| Compound | Symmetry | Case | Theory | Remark | Electron effective mass [m_e] |
|---|---|---|---|---|---|
| PbGe<sub>2</sub>Cl<sub>6</sub> | C2/m | - | HSE06 | - | 0.52 |
| oxammite (C<sub>2</sub>H<sub>10</sub>N<sub>2</sub>O<sub>5</sub>) | - | ε<sub>biax</sub> = +2.4% in the (100) plane | rVV10 | - | 1.77 |
| Cs<sub>2</sub>GeClBr<sub>3</sub> | Immm | - | PBEsol | - | 0.17 |
| C<sub>6</sub>H<sub>12</sub>N<sub>2</sub>O<sub>8</sub> | P-1 | pressure: 4 GPa | HISS | doubtful | 3.49 |
| MgNa<sub>2</sub>Br<sub>2</sub>Cl<sub>2</sub> | I4/mmm | - | HSE06 | - | 0.35 |
| PbB2SnO6 | R-3 | - | HSEsol | - | 0.50 |
| SnCdPb<sub>3</sub>S<sub>5</sub> | R3m | - | r2SCAN | doubtful | 0.19 |
| In<sub>3</sub>KAs<sub>2</sub>Se<sub>2</sub> | P-4m2 | - | PBEsol | doubtful: the gap is so narrow that the bands may be inverted | 0.05 |